## methyl-terminated amorphous SiO2 with residual OH (2.8 Si-CH3 and 1.4 OH per nm²), a model of SiOCH, reaction O-H* + CoCp2 → O-Co(C5H5)* + CpH (CoCp2 = bis(cyclopentadienyl)cobalt) at a full inhibitor layer of (dimethylamino)trimethylsilane (bound by SiMe3(NMe2) + H* → SiC3H9* + C2H7N; 0.7 per nm²), lateral cell area 1.45 nm², under 10 Pa of gas
transition-state theory on r2SCAN+rVV10 results
remark: not checked against measurements; one patch of a glass that a learned potential made; the slab may have a lower form; with estimated vibrations
kB T² d ln k/dT for the reaction from the adsorbed state at 250 °C: 1.61 eV
log₁₀ of the Arrhenius prefactor for the surface reaction starting from the adsorbed state, in s⁻¹, at 250 °C: 12.1
log10 of the surface reaction rate constant relative to the adsorbed state, k in s⁻¹, T = 250 °C: -3.5
log10 of the back-reaction rate constant in s⁻¹ at 250 °C: 7.0
Arrhenius activation energy of the gaseous product's desorption step, 250 °C: 1.13 eV
log10 A (s⁻¹) for desorption of the gaseous product at 250 °C: 19.2